First-principles data

DFT-r2SCAN gives Tm2YbS4 [Pnma] a mean Bader basin volume (Tm) of 14.3 Å³, a mean Bader basin volume (Yb) of 16.0 Å³ and a mean Bader basin volume (S) of 28.0 Å³.

DFT-r2SCAN predicts that Sc2Nb4In3C3 [C2/c] has a nearest neighbours (Nb–C) of 2.16 Å, a nearest neighbours (Sc–C) of 2.29 Å and a nearest neighbours (Sc–In) of 3.06 Å.

DFT-r2SCAN gives Mg2Rh3Sb [P-3m1] a mean interband ε2 from 800 to 2500 nm of 27.

DFT-r2SCAN gives ScTi2Pd3 [Cmmm] a mean Bader basin volume (Sc) of 11.0 Å³, a mean Bader basin volume (Ti) of 10.8 Å³ and a mean Bader basin volume (Pd) of 22.2 Å³.

DFT-r2SCAN gives LaIrIn [P-62m] a mean interband ε2 from 800 to 2500 nm of 39.

DFT-r2SCAN gives RbAgF4 [I4/mcm] an electron density of states mass of 11 m_e, an effective density of conduction states at 300 K of 9.5e+20 per cm³, a distance to the next conduction band of 0.00 eV, a hole mass of 6.6 m_e, a hole density of states mass of 6.5 m_e and an effective density of valence states at 300 K of 4.1e+20 per cm³.

DFT-r2SCAN predicts that Zr4Ge2CN [P-3m1] has a resistivity times mean free path along worst axis of 22.0 ×10⁻¹⁶ Ω m².

DFT-r2SCAN predicts that NaBaUN3 [C2/c] has a nearest neighbours (U–N) of 1.99 Å, a nearest neighbours (Na–N) of 2.52 Å and a nearest neighbours (Ba–N) of 2.95 Å.

DFT-r2SCAN predicts that Ca6N3Br2F [P-3m1] has an electron mass (in the ab plane) of 0.59 m_e and an electron mass (along c) of 1.2 m_e.

r2SCAN+U predicts that W2O2(PO4)(P2O7) [P-1] has a shear modulus of 28.2 GPa, a Young's modulus of 70.4 GPa, a Poisson ratio of 0.25, a density of 4.25 g/cm³, a hydrostatic bulk modulus of 25.0 GPa and a universal anisotropy index of 7.2.

r2SCAN+rVV10 predicts that Y6BiSb2As3 [C2/m] has a states at the Fermi level per eV per atom of its element (As 4p) of 0.064.

DFT-r2SCAN predicts that Mg2Co2Sn [P4/mbm] has a nearest neighbours (Co–Co) of 2.20 Å, a nearest neighbours (Co–Sn) of 2.52 Å and a nearest neighbours (Mg–Co) of 2.80 Å.